Computed values

Task: estimate the HISS result for VAu2 [Immm] (remark: not the ground state).
Answer: electronic DOS in a window of about ±0.2 eV centered on the Fermi energy 0.313 states/eV per atom, electron spin polarization in an energy window around EF -17.89 % and maximum local spin moment 2.572 μB

Task: estimate the DFT (PBEsol) result for AlB2-type MnB2 [P6/mmm] (remark: not the ground state).
Answer: electronic DOS in a window of about ±0.2 eV centered on the Fermi energy 0.309 states/eV per atom, average band velocity magnitude at EF 5.024 10⁵ m/s, electron spin polarization in an energy window around EF -1.56 %, Hill shear modulus 187.7 GPa, polycrystalline Young's modulus (Hill) 462.0 GPa and C11 648.0 GPa